DFT results

BaTiO3 (space group No. 99), tetragonal perovskite structure, in tension along [110], other stresses relaxed
functional: RPBE
remark: in r2SCAN the structure is unstable, or nearly so, even before it's strained
true stress at 45% elongation: 41.6 GPa
true stress at 47.5% elongation: 41.4 GPa
true stress at 50% elongation: 41.2 GPa
true stress at 52.5% elongation: 40.8 GPa

GaN, As-on-N substitution complexed with H at an interstitial site, charge -1, Cs symmetry, local vibrational mode: the 2nd highest of 3
functional: RPBE at r²SCAN's lattice
vibrational frequency in the harmonic approximation: 1319 cm^-1

SF6/a-Al2O3 (7.2 F nm⁻²), adsorbed as the whole molecule, 0.90 per square nanometre
functional: RPBE-D3//r²SCAN+rVV10
remark: not checked against measurements; one small patch, and a learned potential made the glass; the surface is metastable, as it has a lower form
adsorbate binding energy E_b (more negative = stronger binding): -0.27 eV

amorphous InGaZnO4 of low density (5.24 g/cm³), In atom (with a share of the trapped electrons; neighbours O at 2.10, 2.19, 2.34 and 2.63 Å; nearest metal Zn at 2.86 Å; 2.0 Å from the defect) at an O vacancy holding one H (charge -1; as H on metal; the missing O was bonded to 1 In, 2 Ga and 1 Zn; nearest metals Zn at 1.6 Å, In at 2.0 Å, Ga at 2.3 Å, In at 3.2 Å and Ga at 3.4 Å)
functional: HSE06 ΔSCF on r²SCAN geometries
remark: not checked against measurements; a learned potential made the glass; it may ionize in a larger cell; metals trap two of the electrons, and in HSE06 such forms are almost never as stable as charge +1; without the cell's charged background, about 0.2 eV higher per unit of positive charge
ΔBE(In 3d) relative to the In mean in the defect-free film: -1.01 eV

additional F atom in a-Ta4N5, individual cell, minimum-energy site, local environment: Ta at 2.08, 2.27, 2.30 Å
functional: DFT (r2SCAN)
remark: a most stable site has a host atom moved to another place, and a lower one may have been missed; a learned potential made the glass
QTAIM charge on F: -0.80 e
est. partial vol. of F: -0.9 Å^3
maximum host-atom displacement (N atom): 1.51 Å

AlN, O-on-N substitution complexed with an Al vacancy defect, charge -2, atom: N with 3 Al at 1.78 to 1.80 Å, 2.1 Å from the defect
functional: r²SCAN ΔSCF
remark: such values missed their lab check
N 1s core-level shift relative to the perfect crystal: -2.62 eV
N 1s BE shift due to initial-state effects, relative to the perfect lattice: -2.53 eV
core-hole screening component of the nitrogen 1s XPS chemical shift vs. the defect-free crystal: -0.09 eV

monoclinic (P21/c) ZrO2 with Gd on 6.25% of cation sites and F on 3.12% of anion sites, fully relaxed, single Zr30Gd2O62F2 SQS
functional: r²SCAN+rVV10
density: 5.957 g/cm³
effective IR-active phonon frequency: 342 cm^-1

otherwise H-covered Si(001)-2×1, with its top three layers of Ge, reaction Cl* + H* → HCl(g) (recombinative desorption) at the two atoms of one dimer (Ge-Cl and Ge-H), slab model with a 2.36 nm² lateral cell
functional: r²SCAN+rVV10
d(Cl–H) at the TS (bond formed): 1.42 Å
TS bond length of the Ge–H bond that is cleaved: 2.08 Å
TS bond length of the Ge–Cl bond that is cleaved: 2.63 Å
lower bound on ν_imag at the transition state: 139 cm^-1

free pair of neutral gallium and zirconium atoms, energy: CM frame, scattering: classical, potential: repulsive part, state: lowest found
functional: scalar-relativistic CCSD(T)
remark: not checked against measurements; less sure, as one determinant describes the pair poorly
momentum-transport cross section for collisions at 100 eV: 4.28 Å²
momentum-transport cross section for collisions at 300 eV: 2.61 Å²
momentum-transport cross section for collisions at 1000 eV: 1.42 Å²
momentum-transport cross section for collisions at 3000 eV: 0.761 Å²

gaseous TaOF, name: fluorooxotantalum
functional: binary-encounter-Bethe (BEB) theory on Hartree-Fock orbitals with an ωB97M-V threshold
remark: not checked against measurements; Hartree-Fock's electronic state may differ from DFT's; spin-contaminated
ionization rate constant K_iz for Maxwellian electrons at T_e = 2 eV: 4.2e-16 m³/s
ionization rate constant K_iz for Maxwellian electrons at T_e = 3 eV: 2.4e-15 m³/s
ionization rate constant K_iz for Maxwellian electrons at T_e = 5 eV: 1.2e-14 m³/s
ionization rate constant K_iz for Maxwellian electrons at T_e = 10 eV: 5.2e-14 m³/s

amorphous In-Ga mixed oxide with a molar In-to-Ga ratio of 1:1, O atom (bonded to 3 Ga; 3.58 Å from the defect) at interstitial H (charge +1; as a hydroxyl; nearest metals In at 2.7 Å, In at 2.7 Å, Ga at 2.8 Å, In at 2.8 Å and In at 2.9 Å)
functional: DFT (r2SCAN)
remark: such values missed their lab check; a learned potential made the glass; includes a lasting rearrangement of the glass
electric quadrupole coupling constant C_Q of the O-17 nucleus: 6.02 MHz
electric-field-gradient (EFG) asymmetry η: 0.58

Si (space group No. 227), cleavage fracture on a (100) plane decorated with P_Si substitutional defects, 1.69 P atoms/nm² (1 per 4 primitive surface cells), charge-neutral supercell, cleaved between atomic layers 1.36 Å apart
functional: DFT (r2SCAN)
remark: not checked against measurements
change in relaxed work of separation per P atom (bulk-to-surface segregation energy, negative if embrittling): -1.46 eV
relaxed (W_sep − W_sep,pure)/W_sep,pure: -13.5 %
Griffith work of fracture after relaxation (both fracture surfaces together): 2.53 J m⁻²

loss of one N(CH3)2 ligand from Al(N(CH3)2)2(Cp)* to give Al(N(CH3)2)(Cp)* and N(CH3)2* on the Al/Sc termination of Al3Sc(111)
functional: rev-vdW-DF2
Al-N bond length in the transition state (breaking bond): 2.79 Å
ν‡ (magnitude of the imaginary frequency, fixed slab): 122 cm^-1
q_Bader(ads) at the TS: -1.28 e
zero-point energy contribution to the forward activation barrier: -0.06 eV

clean (0001) surface of ruthenium, N atom (bonded to H and 2 Si) of intact adsorbed SiMe3(NHSiMe3), θ = 0.99 nm⁻²
functional: r²SCAN+rVV10
remark: at best metastable, as a reacted form is lower
N–H bond length: 1.02 Å
shortest N–Si bond length: 1.73 Å
longest N-Si bond distance: 1.74 Å
z − z(top heavy atom of the adsorbate-free surface): 3.4 Å

SiC (space group No. 216), Sb_Si at the (111) CTB, rotation twin, q = +1
functional: DFT (r2SCAN)
Q_Bader(Sb), site nearest the fault plane: 1.76 e
distance between antimony and its closest atom, for Sb on the site nearest the fault plane: 2.062 Å
QTAIM charge of Sb at a site remote from the fault: 1.76 e
shortest interatomic distance to Sb at a site far from the fault: 2.06 Å

SiO2 in the amorphous state, reaction Si-O + HBr → Si-Br + H-O of one molecule with one Si-O bond, single typical site: bond length 1.6 Å, Si under attack with 4 O neighbors, departing O with 2 Si neighbors and a bond angle of 165°
functional: r²SCAN on r²SCAN+rVV10 geometries
remark: not checked against measurements; a learned potential made the glass
ΔE(free molecule + empty glass → pre-reaction complex): -0.15 eV

TaN (space group No. 187), WC-type, [2-1-10] tension under a constant hydrostatic pressure of 8 GPa, other stress components relaxed, stress and strain relative to the hydrostatic state
functional: DFT (r2SCAN)
ε_trans along [0001] at ε_axial = +1%: -0.1 %
ε_trans along [0001] at ε_axial = +2.5%: -0.3 %
ε_trans along [0001] at ε_axial = +5%: -0.7 %
ε_trans along [0001] at ε_axial = +7.5%: -0.9 %
ε_trans along [0001] at ε_axial = +10%: -1.2 %
ε_trans along [0001] at ε_axial = +12.5%: -1.5 %

amorphous HfO2 with 6.7 OH per nm², reaction OH* + Si(nBu)(OH)3 → C4H11O3Si* + H2O (Si(nBu)(OH)3 = butyltrihydroxysilane), 1.19 nm² cell, gas at 10 Pa
functional: transition-state theory on HSE06-D3(BJ)//r²SCAN+rVV10
remark: not checked against measurements; one patch of a glass that a learned potential made; with estimated vibrations
Arrhenius activation energy of the gaseous product's desorption step, 250 °C: 0.92 eV
log10 k_des (k_des in s⁻¹) for the gaseous product at 250 °C: 7.7

W (space group No. 229), Nb solute–vacancy exchange jump into a neighboring W site, jump distance 2.74 Å, fractional displacement (0.5, 0.5, 0.5)
functional: RPBE
remark: not checked against measurements
migration energy E_m: 1.40 eV

Ga3≡N• dangling bond near the HfO2/GaN(0001) interface, 1.1 Å into the GaN from interface 2, the N face, (000-1), of GaN against HfO2, total charge 0, reaction: N• + H2 → N-H + H
functional: HISS
remark: one path at one site in one model; the released atom ends up bonded, not free; may include a change elsewhere in the stack; not checked against measurements
relative energy of the transition state (zero: separated neutral dangling bond and H2 gas molecule): 0.81 eV
final-state energy on the reaction path, measured from the unreacted neutral dangling bond and isolated H2: -0.73 eV
reaction energy from isolated reactants to isolated products: -0.11 eV

wurtzite CoO(0001) with 5.7 bridging OH per nm² (a model of cobalt's native oxide), reaction O-H* + Ru(EtCp)2 → O-Ru(EtCp)* + EtCpH (Ru(EtCp)2 = bis(ethylcyclopentadienyl)ruthenium) at a full inhibitor layer of acetylacetone (enol) (bound by Hacac + OH* → C5H7O2* + H2O; 2.8 per nm²), less one molecule per cell,, 1.40 nm² cell
functional: optB88-vdW//r²SCAN+rVV10
remark: not checked against measurements; other bonds change too; this method nearly closes the oxide's gap
adsorbed-product state energy with respect to the isolated reactants: 0.80 eV
energy of the separated products relative to the separated reactants: 1.83 eV

elementary step Co(CH2CCH2)* + * → Co* + CH2CCH2* on Co(0001)
functional: RPBE//rev-vdW-DF2
remark: this method puts whole depositions too far uphill; the program warned about an electronic state
reaction energy for separately adsorbed reactants and products: 0.12 eV

cubic Y2O3 (space group Ia-3), N on O's site, charge +3, spin 1, about C1 symmetry
functional: PBEsol on HSE06 geometries
remark: such values missed their lab check; this charge is never the stable one; not corrected for spin contamination
ZFS parameter D (spin-spin only): 29144 MHz
magnitude of the spin-spin contribution to the fine-structure parameter E: 203 MHz

reaction Al(CH3CH(CH2)CH3)(acac)* → Al(acac)* + CH3CH(CH2)CH3* on Al-terminated RuAl(100), acac: acetylacetonate
functional: optB88-vdW//rev-vdW-DF2
remark: this method puts whole depositions too far uphill
reaction energy for separately adsorbed reactants and products: 0.74 eV